According to r2SCAN+rVV10, the etch step (*O)3SiH + HF(g) + H2O(g) → (*O)3SiF + H2(g) + H2O(g) (HF replacing H, with H2O as the proton's relay) on α-cristobalite SiO2(101) with 4.9 single silanols per nm² (1.63 nm² cell) has a highest occupied level of the slab relative to the vacuum level before reaction of -8.08 eV, a position of the slab's lowest empty level prior to reaction, with the vacuum level set to zero of -1.38 eV and a Δμz per cell (TS − initial surface, z pointing out of the surface) of 0.13 e Å.